IrZr23N12 [Pmm2]
functional: DFT-r2SCAN
volume per atom: 15.9 A^3/atom